Calculations on CrTaO4 in I41md with r²SCAN+U yield a phonon contribution to the Helmholtz free energy (T = 50 K) of 74 meV/atom, a phonon contribution to the Helmholtz free energy (T = 100 K) of 73 meV/atom, a phonon contribution to the Helmholtz free energy (T = 200 K) of 66 meV/atom, a phonon contribution to the Helmholtz free energy (T = 298 K) of 52 meV/atom, a phonon contribution to the Helmholtz free energy (T = 600 K) of -25 meV/atom and a phonon contribution to the Helmholtz free energy (T = 1000 K) of -181 meV/atom.

With r²SCAN+rVV10, we obtain for As₂P in C2/m, #12 (temp. 600 K) a κ_lat of 5.6 W/mK, an isotopically pure lattice thermal conductivity of 5.6 W/mK, a lattice thermal conductivity of a polycrystal with 100 nm grains of 4.0 W/mK, a lattice thermal diffusivity (D_lat) of 3.6 mm²/s, a volumetric heat capacity at constant volume of 1.57 MJ/(m³ K) and an anharmonic phonon line width in % of frequency (heat-capacity-weighted average) of 1.5.

With r²SCAN+U, we obtain for Sr₂CrO₄Cl in Pbcm, #57 a mean Sr on-site force constant of 107 N/m, a mean Cr on-site force constant of 743 N/m, a mean Cl on-site force constant of 46 N/m and a mean O on-site force constant of 225 N/m.

Calculations on negative charge carriers (e⁻) in α-bismuth triborate in C2, #5 with r²SCAN + SOC yield a maximum PF/τ at 300 K of 4.1 ×10¹⁰ W/(m K² s), a maximum PF/τ at 600 K of 10 ×10¹⁰ W/(m K² s) and a maximum PF/τ at 900 K of 15 ×10¹⁰ W/(m K² s).